Simulation summary

Calculations on the (010) face of YCaO₂Cl (space group No. 12) (5.9 Å film) with r2SCAN+D3(BJ)-ATM yield an electron affinity of 1.22 eV.